Computed values

reaction Ti(CH3CH(CH3)O)4* + H* → Ti(CH3CH(CH3)O)3* + CH3CH(CH3)OH* on N/Ti-terminated TiN(100) by harmonic transition-state theory on rev-vdW-DF2 (remark: this method missed its lab check on barriers; the saddle is only one stage's, and another may be higher; DFT didn't follow the whole path) => lg(k_f/s⁻¹) at 200 °C, site-normalised, unit coverages -4.9, lg(k_f/s⁻¹) at 300 °C, site-normalised, unit coverages -1.5, lg(k_f/s⁻¹) at 400 °C, site-normalised, unit coverages 0.8, log10(k_rev/s⁻¹) at 300 °C, per site at unit coverages 9.7
C substituting for one Ta atom at a depth of 1.3 Å in Al-terminated Al3Ta(110), C relaxes off the site by r²SCAN+rVV10 on rescaled rev-vdW-DF2 geometries (remark: the same calculation in rev-vdW-DF2 missed its lab check on pure metals) => substitutional defect formation energy (μ_C from gaseous CH4 minus 2 H2, μ_Ta from bulk solid Ta) 4.94 eV, E_segr from a like site at 4.0 Å depth to this site (negative if exothermic) -0.02 eV
the gas-phase dissociative electron attachment e⁻ + Zr(OtBu)2 → Zr(OtBu)⁻ + OtBu by B2GP-PLYP-D3(BJ)//ωB97X-D3(BJ) (remark: not checked against measurements; spin-contaminated) => thermodynamic threshold energy at 0 K 4.93 eV
InGaZnO4 in a low-density amorphous state at 4.75 g/cm³, O atom (bonded to 2 In and 2 Ga at 1.88 to 2.41 Å), defect-free, quenched sample 6 by HSE06 on r²SCAN geometries (remark: such values missed their lab check; a learned potential made the glass) => ¹⁷O quadrupole coupling constant (C_Q) -3.04 MHz
the reaction MoH2Cp2(g) + 7 SiHCl3(g) → MoSi2(s) + 5 SiCl4(g) + 5 C2H2(g) + 4 H2(g) + HCl(g) by ωB97M(2) with measured sublimation enthalpies and rev-vdW-DF2's formation energy of the solid (remark: the same calculation in ωB97M-V missed its lab check) => heat of reaction at 298 K (ΔH) 8.87 eV
zinc blende GaN with Zn on 25% of the cation sites and Zr on 25% of the cation sites, stress-free, one quasi-random Ga24Zn12Zr12N48 cell by r²SCAN+rVV10 => effective coordination number of N 3.9, average bond length l_av of N 2.002 Å
ZrSiO4 in non-crystalline form, one He atom, at one cell's lowest site, centred 2.53 Å from the nearest atom of the undisturbed glass, closest contact He to O 2.56 Å, at rest by r²SCAN+rVV10 (remark: a learned potential made the glass) => highest harmonic normal-mode frequency of the gas species with the glass network fixed 270 cm-1, harmonic vibrational frequency of the guest's 2nd highest mode with the glass atoms frozen 190 cm-1, 3rd highest harmonic frequency from the guest-only partial Hessian 130 cm-1
reaction Ti(CH3)2Cp2* → Ti(CH3)Cp2* + CH3* on Si-terminated C49-TiSi2(021) (axes a < c < b) by harmonic transition-state theory on optB88-vdW//rev-vdW-DF2 (remark: the same calculation in rev-vdW-DF2 missed its lab check on barriers; only an estimate, as no saddle converged) => log10 of the rate constant of the forward reaction in s⁻¹ at 200 °C 8.4, log10 of the rate constant of the forward reaction in s⁻¹ at 300 °C 9.0, log10 of the rate constant of the forward reaction in s⁻¹ at 400 °C 9.4, log10(k_rev/s⁻¹) at 300 °C, per site at unit coverages 3.8, reactive sticking coefficient at 300 °C (log10) 0.0
oxygen-vacancy–nitrogen complex near the interface of an amorphous Al2O3 film on amorphous InGa3Zn2O8, 4.9 Å into the amorphous InGa3Zn2O8 from interface 1 by r2SCAN (remark: one site in one model; the glass itself may hold the carrier; a lower electronic state wasn't relaxed; includes a wider rearrangement of the stack; the same calculation in HSE06 missed its lab check) => +3/+2 trap level above the valence band edge of amorphous InGa3Zn2O8 0.48 eV
W2N (tungsten nitride) (space group #141), r2SCAN structure by LAK + Boltzmann transport with a constant relaxation time (remark: the same calculation in r2SCAN missed its lab check on Hall coefficients for a constant mean free path; the lattice has imaginary phonons at 295 K in one or more functionals) => low-field Hall coefficient R_0 for H ∥ a at T = 295 K -2.28 ×10⁻¹⁰ m³/C, 295 K low-field ordinary Hall coefficient (B along c, electrons negative, holes positive) -1.37 ×10⁻¹⁰ m³/C, ordinary ⟨R_H⟩ (295 K, B → 0, orientation average) -1.98 ×10⁻¹⁰ m³/C
SiO2 on polar-face GaN, Ga atom (bonded to 4 N at 1.84 to 1.97 Å; 1.8 Å from the defect's centre; 1.5 Å into the GaN from the interface at the N face (000-1) of GaN) at an N dangling bond (backed by three Ga) (charge -1; 1.0 Å into the GaN from the interface at the N face (000-1) of GaN) in a stack by HSE06 ΔSCF (remark: atoms' shifts narrowly missed their lab check; one small model of the interface) => Ga 2p BE shift vs. the same atom without the defect -1.07 eV
Nb4N3 (space group I4/mmm), Ru migration by the vacancy mechanism, on Nb's site, paired with a vacancy of Nb by PBEsol on r²SCAN geometries (remark: not checked against measurements; activation energies built on it missed their lab check) => activation energy for migration within the (001) plane 3.20 eV, E_m (3D), upper bound 4.11 eV, highest saddle-point energy for solute jumps, relative to the most stable solute–vacancy pair 2.42 eV
YRuB2 (yttrium ruthenium boride) (space group #62), r2SCAN structure, axes b < a < c by LAK => average carrier speed at the Fermi level 2.12 ×10⁵ m/s
Ca-Si co-doped wurtzite AlN with 16.7% Ca and 16.7% Si on the cation sites, stress-free, one quasi-random Al32Ca8Si8N48 cell, single domain by r²SCAN+rVV10 (remark: not checked against measurements) => elastic constant C11 314 GPa, elastic constant C12 130 GPa, elastic constant C13 101 GPa, elastic constant C33 297 GPa, elastic constant C44 93 GPa
wurtzite Zn0.67Mg0.33O with Al on 12.5% of the cation sites and compensating vacancies on 6.25% of the cation sites, stress-free, one quasi-random Zn23Mg16Al6O48 cell, single domain by LDA (remark: not checked against measurements) => elastic constant C11 193 GPa, elastic constant C12 111 GPa, elastic constant C13 95 GPa, elastic constant C33 158 GPa, elastic constant C44 42 GPa
intermediate in the aqueous cleavage of the Si-O bond of Si(OH)3-OTi(OH)3 (a cluster model of a silicate of Ti) by F⁻, 3 further explicit waters, etchant at 1 mol/L, associative path; at this point: adduct by B3LYP-D4/C-PCM => d(Si–O) for the bond to the leaving group 1.724 Å, internuclear separation R(Si–F) of the new bond 1.755 Å, ∠(new ligand–central atom–leaving group) 180 deg